When Al3NbNi4 (space group R-3m) is calculated with r²SCAN, the mean Bader basin volume (Nb) is 13.2 Å³, the mean Bader basin volume (Ni) is 16.9 Å³ and the mean Bader basin volume (Al) is 6.5 Å³.
We ran r²SCAN on Ta5GaP2 (space group I4/mcm) and found that its mean Bader basin volume (Ta) is 15.2 Å³, its mean Bader basin volume (Ga) is 17.3 Å³ and its mean Bader basin volume (P) is 16.0 Å³.
We ran r²SCAN on Fe8Nb3Sc (space group R3m) and found that its mean Bader basin volume (Sc) is 10.2 Å³, its mean Bader basin volume (Nb) is 15.6 Å³ and its mean Bader basin volume (Fe) is 13.7 Å³.
When MgCd2Te3 (space group Cc) is calculated with r2SCAN+rVV10, the mean Bader basin volume (Mg) is 7.6 Å³, the mean Bader basin volume (Cd) is 24.5 Å³ and the mean Bader basin volume (Te) is 49.5 Å³.
When Cu13MoS16Si3 (space group P-43n) is calculated with r²SCAN, the mean Bader basin volume (Cu) is 13.2 Å³, the mean Bader basin volume (Mo) is 13.4 Å³, the mean Bader basin volume (Si) is 6.1 Å³ and the mean Bader basin volume (S) is 23.1 Å³.
When IrO6Sc3 (space group R-3) is calculated with r²SCAN, the mean Bader basin volume (Sc) is 8.7 Å³, the mean Bader basin volume (Ir) is 14.1 Å³ and the mean Bader basin volume (O) is 12.9 Å³.
We ran r2SCAN+rVV10 on C6H6As2Cl4N2 (space group P-1) and found that its mean Bader basin volume (C) is 10.1 Å³, its mean Bader basin volume (H) is 6.7 Å³, its mean Bader basin volume (As) is 18.7 Å³, its mean Bader basin volume (N) is 13.3 Å³ and its mean Bader basin volume (Cl) is 31.1 Å³.
We ran r²SCAN on As3GaSe4Y8 (space group R-3m) and found that its mean Bader basin volume (Y) is 16.1 Å³, its mean Bader basin volume (Ga) is 33.6 Å³, its mean Bader basin volume (As) is 33.4 Å³ and its mean Bader basin volume (Se) is 33.0 Å³.
When Al3Co2La (space group Cmcm) is calculated with r²SCAN, the mean Bader basin volume (La) is 23.2 Å³, the mean Bader basin volume (Co) is 22.7 Å³ and the mean Bader basin volume (Al) is 11.1 Å³.
We ran r²SCAN on Fr2H12N6Sn (space group P-3) and found that its mean Bader basin volume (Fr) is 40.7 Å³, its mean Bader basin volume (Sn) is 11.4 Å³, its mean Bader basin volume (N) is 17.8 Å³ and its mean Bader basin volume (H) is 4.5 Å³.
When CdCuGaS3 (space group Cm) is calculated with r²SCAN, the mean Bader basin volume (Cu) is 14.1 Å³, the mean Bader basin volume (Cd) is 19.8 Å³, the mean Bader basin volume (Ga) is 12.9 Å³ and the mean Bader basin volume (S) is 25.7 Å³.
When CuMnS3Sr (space group P2_1/m) is calculated with r²SCAN, the mean Bader basin volume (Sr) is 18.5 Å³, the mean Bader basin volume (Cu) is 11.9 Å³, the mean Bader basin volume (Mn) is 10.5 Å³ and the mean Bader basin volume (S) is 25.9 Å³.
When MnPdTe3 (space group Pm) is calculated with r2SCAN+rVV10, the mean Bader basin volume (Mn) is 13.6 Å³, the mean Bader basin volume (Pd) is 19.4 Å³ and the mean Bader basin volume (Te) is 31.5 Å³.
We ran r²SCAN on DyP5 (space group P2_1/m) and found that its mean Bader basin volume (Dy) is 16.9 Å³ and its mean Bader basin volume (P) is 21.0 Å³.
We ran r²SCAN on Cu4Ga2LaY2 (space group C2/m) and found that its mean Bader basin volume (La) is 23.9 Å³, its mean Bader basin volume (Y) is 17.0 Å³, its mean Bader basin volume (Cu) is 18.4 Å³ and its mean Bader basin volume (Ga) is 21.8 Å³.
When Sc10Sn3Sb3 (space group P-62m) is calculated with r²SCAN, the mean Bader basin volume (Sc) is 14.4 Å³, the mean Bader basin volume (Sn) is 37.9 Å³ and the mean Bader basin volume (Sb) is 37.5 Å³.
When InLa2O6Pd (space group P2_1/c) is calculated with r²SCAN, the mean Bader basin volume (La) is 17.9 Å³, the mean Bader basin volume (Pd) is 12.4 Å³, the mean Bader basin volume (In) is 11.3 Å³ and the mean Bader basin volume (O) is 12.8 Å³.
We ran r²SCAN on Zr3AuZn2 (space group P4/mmm) and found that its mean Bader basin volume (Zr) is 16.3 Å³, its mean Bader basin volume (Au) is 24.9 Å³ and its mean Bader basin volume (Zn) is 19.7 Å³.
When CdF4Sr (space group I4_1/a) is calculated with r²SCAN, the mean Bader basin volume (Sr) is 15.9 Å³, the mean Bader basin volume (Cd) is 14.2 Å³ and the mean Bader basin volume (F) is 14.2 Å³.
When CuKO8S2 (space group P-1) is calculated with r²SCAN, the mean Bader basin volume (K) is 20.1 Å³, the mean Bader basin volume (Cu) is 9.4 Å³, the mean Bader basin volume (S) is 3.6 Å³ and the mean Bader basin volume (O) is 15.5 Å³.
We ran r2SCAN+rVV10 on cubic F6Mo and found that its mean Bader basin volume (Mo) is 7.9 Å³ and its mean Bader basin volume (F) is 16.6 Å³.
When MgAg3ZnGa (space group P21/m) is calculated with r²SCAN, the mean Bader basin volume (Mg) is 6.7 Å³, the mean Bader basin volume (Ag) is 21.0 Å³, the mean Bader basin volume (Zn) is 14.3 Å³ and the mean Bader basin volume (Ga) is 18.0 Å³.
When Sr3InN (space group C2/m) is calculated with r2SCAN+rVV10, the mean Bader basin volume (Sr) is 25.4 Å³, the mean Bader basin volume (In) is 61.7 Å³ and the mean Bader basin volume (N) is 23.7 Å³.
We ran r2SCAN+U on Na1.5Li1.5CrF6 garnet and found that its mean Bader basin volume (Na) is 8.2 Å³, its mean Bader basin volume (Li) is 2.9 Å³, its mean Bader basin volume (Cr) is 7.5 Å³ and its mean Bader basin volume (F) is 15.1 Å³.